DFT results

Formula	Symmetry	Case	Functional	Remark	Result
TaGe	Cmcm	on the lattice of HfGe	GGA-PBEsol	doubtful	mean Fermi velocity 4.740 10⁵ m/s
TaPd	P4/nmm	-1.5% biaxial strain in the (001) plane	LDA	doubtful	mean Fermi velocity 4.429 10⁵ m/s
InAuAs2	P2/m	-	GGA-PBEsol	doubtful	mean Fermi velocity 6.909 10⁵ m/s
IrRh	Pmmn	-	HSE06	doubtful	mean Fermi velocity 6.015 10⁵ m/s
Hf2PdIr	Fm-3m	-	LDA	doubtful	mean Fermi velocity 4.944 10⁵ m/s
HfAgGa2	P4/mmm	on the lattice of NbAgGa2	GGA-PBEsol	doubtful	mean Fermi velocity 7.104 10⁵ m/s
La3Ge	Pm-3m	-	AM05	doubtful	mean Fermi velocity 3.495 10⁵ m/s
ZnYGaSn	Pmmm	-	vdW-DF3-opt2	doubtful	mean Fermi velocity 6.464 10⁵ m/s
MoNi2Cu	P4/mmm	on the lattice of MoPt2Cu	HSE06	doubtful	mean Fermi velocity 5.518 10⁵ m/s
AlGa	P-6m2	-	GGA-PBEsol	doubtful	mean Fermi velocity 14.69 10⁵ m/s
AuSn	I4/mmm	-	optB88-vdW	doubtful	mean Fermi velocity 10.90 10⁵ m/s
L10 VPt	-	-	r²SCAN	-	mean Fermi velocity 4.882 10⁵ m/s; shear modulus (Hill average) 148.9 GPa; Young's modulus (Hill average) 376.3 GPa; energy relative to the Pmma structure -18.15 meV/atom; Poisson's ratio (Hill average) 0.264; longitudinal speed of sound in a polycrystal 5.647 km/s
L12 PtPd3	-	-1% biaxial strain in the (001) plane	LDA	doubtful	mean Fermi velocity 2.557 10⁵ m/s
PtTe3	P4/mmm	-	LDA	doubtful	mean Fermi velocity 9.104 10⁵ m/s
FeSi	Pm-3m	+2% biaxial strain in the (001) plane	LDA	doubtful	mean Fermi velocity 1.737 10⁵ m/s
NbGa	Cmcm	-	HSEsol	-	mean Fermi velocity 4.890 10⁵ m/s